Relaxed structures from a DFT study of atomic Ta adsorbed on Si-terminated TaSi2(10-12) precovered with 5.2 Cl per nm²

They can include metastable forms and reference structures, such as a clean host or a free molecule. Learned potentials proposed many of the starting structures, and made any amorphous part.

A slab (Cl8Si60Ta28), relaxed in rev-vdW-DF2 with the first 45 atoms held:
96
Lattice="14.3049 0 0 -4.6427 10.6756 0 0 0 22.5" pbc="T T F"
Si 10.787 1.638 6
Si 6.519 2.264 6.038
Si -0.298 5.197 6
Si 9.74 5.822 6.038
Si 2.923 8.755 6
Si -1.344 9.381 6.038
Si 13.721 0.529 6.488
Si 2.636 4.087 6.488
Si 5.857 7.646 6.488
Ta 8.317 0.564 6.88
Si 4.068 1.101 6.86
Ta 11.538 4.123 6.88
Si 7.289 4.66 6.86
Ta 0.454 7.681 6.88
Si 10.509 8.218 6.86
Ta 0.257 3.004 7.31
Ta 3.478 6.563 7.31
Ta 6.698 10.121 7.31
Ta 1.67 0.107 7.74
Ta 4.891 3.665 7.74
Ta 8.112 7.224 7.74
Si 9.069 3.049 7.759
Si -2.015 6.607 7.759
Si 1.205 10.166 7.759
Si 12.182 1.921 8.132
Si 1.098 5.48 8.132
Si 4.319 9.038 8.132
Si 6.761 2.045 8.581
Si 2.493 2.671 8.62
Si 9.981 5.604 8.581
Si 5.714 6.229 8.62
Si -1.103 9.162 8.581
Si 8.935 9.788 8.62
Si 9.695 0.936 9.069
Si -1.389 4.494 9.069
Si 1.831 8.053 9.069
Si 0.042 1.508 9.442
Si 3.263 5.067 9.442
Si 6.483 8.625 9.442
Ta 4.291 0.971 9.461
Ta 7.512 4.53 9.461
Ta 10.733 8.088 9.461
Ta 10.536 3.411 9.891
Ta -0.548 6.97 9.891
Ta 2.672 10.528 9.891
Ta 11.951 0.511 10.33
Si 5.064 3.468 10.321
Ta 0.865 4.079 10.285
Si 8.273 6.998 10.302
Ta 4.072 7.62 10.292
Si -2.833 10.557 10.316
Si 8.187 2.322 10.699
Si 11.408 5.869 10.697
Si 0.329 9.43 10.673
Si 12.804 3.047 11.139
Si 1.68 6.624 11.132
Si 9.224 9.592 11.125
Si 2.674 2.496 11.247
Si 4.904 10.198 11.191
Si 5.921 6.042 11.3
Si 5.685 1.37 11.73
Si -2.209 8.481 11.716
Si 8.876 4.917 11.77
Ta 6.745 8.555 11.944
Ta 0.285 1.375 12.044
Ta 3.486 4.985 11.992
Si 10.392 1.869 12.158
Si -0.716 5.45 12.182
Si 2.471 9.004 12.151
Ta 3.351 0.258 12.292
Ta 6.505 3.816 12.425
Ta 9.735 7.33 12.374
Ta 7.92 0.833 12.821
Ta 11.181 4.371 12.805
Ta 0.056 7.959 12.802
Si 1.089 3.934 12.903
Si 4.201 7.415 12.947
Si 12.235 0.377 13.062
Si 4.135 2.739 13.264
Si 7.468 6.412 13.319
Si 8.829 3.124 13.482
Si -2.328 6.732 13.525
Si 9.536 9.568 13.546
Si 0.895 10.295 13.52
Si 1.844 6.278 13.725
Si -1.219 2.814 13.758
Si 4.985 9.732 13.761
Cl 1.64 0.464 14.139
Ta 7.278 8.828 14.434
Cl 6.409 4.975 14.77
Cl 6.701 0.492 15.147
Cl 9.944 4.019 15.126
Cl -1.166 7.681 15.118
Cl 3.85 2.723 15.362
Cl -0.86 2.462 15.827
Cl 2.16 5.968 15.791

A slab (Cl8Si60Ta28), relaxed in rev-vdW-DF2 with the first 45 atoms held:
96
Lattice="14.3049 0 0 -4.6427 10.6756 0 0 0 22.5" pbc="T T F"
Si 10.787 1.638 6
Si 6.519 2.264 6.038
Si -0.298 5.197 6
Si 9.74 5.822 6.038
Si 2.923 8.755 6
Si -1.344 9.381 6.038
Si 13.721 0.529 6.488
Si 2.636 4.087 6.488
Si 5.857 7.646 6.488
Ta 8.317 0.564 6.88
Si 4.068 1.101 6.86
Ta 11.538 4.123 6.88
Si 7.289 4.66 6.86
Ta 0.454 7.681 6.88
Si 10.509 8.218 6.86
Ta 0.257 3.004 7.31
Ta 3.478 6.563 7.31
Ta 6.698 10.121 7.31
Ta 1.67 0.107 7.74
Ta 4.891 3.665 7.74
Ta 8.112 7.224 7.74
Si 9.069 3.049 7.759
Si -2.015 6.607 7.759
Si 1.205 10.166 7.759
Si 12.182 1.921 8.132
Si 1.098 5.48 8.132
Si 4.319 9.038 8.132
Si 6.761 2.045 8.581
Si 2.493 2.671 8.62
Si 9.981 5.604 8.581
Si 5.714 6.229 8.62
Si -1.103 9.162 8.581
Si 8.935 9.788 8.62
Si 9.695 0.936 9.069
Si -1.389 4.494 9.069
Si 1.831 8.053 9.069
Si 0.042 1.508 9.442
Si 3.263 5.067 9.442
Si 6.483 8.625 9.442
Ta 4.291 0.971 9.461
Ta 7.512 4.53 9.461
Ta 10.733 8.088 9.461
Ta 10.536 3.411 9.891
Ta -0.548 6.97 9.891
Ta 2.672 10.528 9.891
Ta 11.956 0.517 10.278
Si 5.048 3.425 10.338
Ta 0.867 4.073 10.296
Si 8.287 7.031 10.321
Ta 4.084 7.649 10.279
Si -2.8 10.552 10.35
Si 8.178 2.32 10.701
Si 11.377 5.886 10.745
Si 0.297 9.445 10.709
Si 1.701 6.645 11.139
Si 4.914 10.216 11.149
Si 12.775 3.094 11.154
Si 5.866 5.976 11.222
Si 2.684 2.411 11.252
Si 9.143 9.582 11.268
Si -2.16 8.396 11.63
Si 5.636 1.305 11.786
Si 8.905 4.897 11.795
Ta 0.249 1.422 11.983
Ta 3.458 4.978 12.003
Si -0.695 5.388 12
Ta 6.682 8.55 11.986
Si 2.508 9.014 12.128
Si 10.423 1.908 12.171
Ta 6.537 3.777 12.444
Ta 3.321 0.172 12.467
Ta 9.743 7.374 12.468
Ta 7.935 0.833 12.793
Ta 0.095 7.964 12.85
Si 12.146 0.271 12.889
Si 1.209 3.787 12.89
Ta 11.224 4.446 12.882
Si 4.348 7.544 12.88
Si 7.348 6.361 13.097
Si 4.179 2.782 13.159
Si -3.776 10.123 13.415
Si 8.858 3.107 13.533
Si 12.83 2.539 13.735
Si 1.129 10.284 13.66
Si 2.201 6.657 13.795
Si 5.077 9.897 13.8
Ta -2.576 8.111 14.105
Si -1.122 5.978 14.233
Cl 3.391 1.554 14.801
Cl 6.545 5.178 14.75
Cl 9.991 4.011 15.161
Cl 9.728 7.272 15.18
Cl 13.042 1.927 15.747
Cl 2.808 6.301 15.78
Cl 5.624 9.435 15.784
Cl -0.371 5.181 16.016

A slab (Cl8Si60Ta27), relaxed in rev-vdW-DF2 with the first 45 atoms held:
95
Lattice="14.3049 0 0 -4.6427 10.6756 0 0 0 22.5" pbc="T T F"
Si 10.787 1.638 6
Si 6.519 2.264 6.038
Si -0.298 5.197 6
Si 9.74 5.822 6.038
Si 2.923 8.755 6
Si -1.344 9.381 6.038
Si 13.721 0.529 6.488
Si 2.636 4.087 6.488
Si 5.857 7.646 6.488
Ta 8.317 0.564 6.88
Si 4.068 1.101 6.86
Ta 11.538 4.123 6.88
Si 7.289 4.66 6.86
Ta 0.454 7.681 6.88
Si 10.509 8.218 6.86
Ta 0.257 3.004 7.31
Ta 3.478 6.563 7.31
Ta 6.698 10.121 7.31
Ta 1.67 0.107 7.74
Ta 4.891 3.665 7.74
Ta 8.112 7.224 7.74
Si 9.069 3.049 7.759
Si -2.015 6.607 7.759
Si 1.205 10.166 7.759
Si 12.182 1.921 8.132
Si 1.098 5.48 8.132
Si 4.319 9.038 8.132
Si 6.761 2.045 8.581
Si 2.493 2.671 8.62
Si 9.981 5.604 8.581
Si 5.714 6.229 8.62
Si -1.103 9.162 8.581
Si 8.935 9.788 8.62
Si 9.695 0.936 9.069
Si -1.389 4.494 9.069
Si 1.831 8.053 9.069
Si 0.042 1.508 9.442
Si 3.263 5.067 9.442
Si 6.483 8.625 9.442
Ta 4.291 0.971 9.461
Ta 7.512 4.53 9.461
Ta 10.733 8.088 9.461
Ta 10.536 3.411 9.891
Ta -0.548 6.97 9.891
Ta 2.672 10.528 9.891
Ta 11.958 0.517 10.318
Si 5.058 3.463 10.309
Ta 0.869 4.084 10.286
Si 8.26 7.018 10.297
Ta 4.077 7.626 10.27
Si -2.837 10.557 10.326
Si 8.186 2.309 10.697
Si 11.418 5.872 10.691
Si 0.341 9.43 10.67
Si 12.807 3.06 11.138
Si 1.687 6.634 11.131
Si 4.901 10.176 11.145
Si 2.688 2.5 11.248
Si 5.881 6.014 11.235
Si 9.213 9.597 11.186
Si 5.689 1.357 11.718
Si 8.906 4.887 11.739
Si -2.198 8.479 11.707
Ta 0.3 1.395 12.04
Ta 3.49 4.988 11.984
Ta 6.712 8.531 12.008
Si 10.398 1.88 12.153
Si -0.703 5.451 12.195
Si 2.517 9.006 12.203
Ta 3.344 0.267 12.306
Ta 6.524 3.81 12.381
Ta 9.736 7.31 12.355
Ta 11.183 4.371 12.802
Ta 0.065 7.966 12.796
Ta 7.913 0.845 12.854
Si 1.101 3.956 12.912
Si 4.314 7.431 12.897
Si 12.211 0.373 12.985
Si 7.408 6.317 13.106
Si 4.185 2.767 13.264
Si 8.842 3.134 13.488
Si -2.321 6.743 13.502
Si 0.881 10.295 13.523
Si 9.191 9.418 13.621
Si 5.141 9.921 13.562
Si 1.932 6.362 13.722
Si 13.059 2.779 13.752
Cl 1.662 0.542 14.081
Cl 6.541 5.121 14.732
Cl 6.681 0.533 15.136
Cl 9.957 4.027 15.132
Cl -1.171 7.682 15.1
Cl 3.927 2.785 15.357
Cl -0.9 2.455 15.816
Cl 2.262 6.059 15.782
